DFT results

| Formula | Space group | System | Method | Remark | Result | observed |
|---|---|---|---|---|---|---|
| AlHf$_3$N | Cmcm | - | GGA-PBEsol | - | E$_f$ -1.06 eV atom⁻¹ | - |
| zinc-blende SiGe(110) slab | - | 13.8 Å film, hydrogen-capped | LDA | - | E$_{vac}$ − E$_{CBM}$ 3.73 eV | - |
| GaAl$_2$In$_3$N$_6$ | Cm | - | GGA-PBEsol | - | hole conductivity effective mass (directional harmonic mean) 0.389 m₀; ΔE$_{mix}$ vs. Cm InGaN$_2$ and Cm InAlN$_2$ -4.045 meV per atom | - |
| NiFeB$_2$(010) slab | P2$_1$/m | 6.0 Å film | r²SCAN | doubtful | density of electronic states g(E) within roughly 0.2 eV on either side of the Fermi level 0.416 states/eV per atom | - |
| Hf4PtS8Se2 | Cm | - | PET-MAD-S 1.6+D3(BJ) (machine-learned potential) | - | G$_H$ 21.55 GPa; polycrystalline Young's modulus (Hill) 53.27 GPa; Poisson's ratio ν$_H$ in the Hill approximation 0.236 | - |
| CrF$_3$ | R$\bar{3}$c | S at the F position (SF), 1 in 24 | GGA-PBE | - | a-axis lattice constant 5.096 angstrom; c lattice constant 13.44 angstrom; ⟨d$_{NN}$⟩ (dopant site, 2-fold coordination) 2.163 angstrom; volume change per atom 3.035 % | - |
| rock-salt TiN(110) slab | Fm$\bar{3}$m | 8.9 Å film | GGA-PBEsol | - | WF 3.13 eV | TiN (Fm-3m): work function = 4.5 eV (approximate value) |
| YB$_2$C$_2$ | P4/mbm | Cl at the B position (ClB), 1 in 16 | RPBE | - | density of electronic states g(E) within roughly 0.4 eV on either side of the Fermi level 0.150 states/eV per atom | - |